Simulation summary

optPBE-vdW predicts that the point defect N$_{\mathrm{O}}$ (site 1 of 2) in rhombohedral SrBiO$_{3}$ (space group R3, no. 146) (4.17% N doping) has a total spin moment per cell of 0.999 μB and a maximum local spin moment of 0.271 μB.

BEEF-vdW predicts that the neutral point defect Vac$_{\mathrm{Ga}}$ (site 1 of 6) in rhombohedral InGa$_{6}$P$_{5}$As$_{2}$ (space group R3m, no. 160) (periodic cell with 42 atoms) (remark: doubtful: the moment doesn't fit the electron count, so bands are partly filled on this k-mesh) has a total spin moment per cell of 1.398 μB and a maximum local spin moment of 0.197 μB.

MS1 gives the neutral point defect Vac$_{\mathrm{Cr}}$ in trigonal CrI$_{3}$ (space group P$\bar{3}$1m, no. 162) (periodic cell with 24 atoms) a total spin moment per cell of 12 μB and a maximum local spin moment of 3.041 μB.

GGA-PBEsol predicts that the point defect As$_{\mathrm{Te}}$ (site 2 of 4) in trigonal Cd$_{5}$ZnSe$_{2}$Te$_{4}$ (space group P3m1, no. 156) (substitution level 1/16) (remark: doubtful) has a total spin moment per cell of 0.370 μB and a maximum local spin moment of 0.065 μB.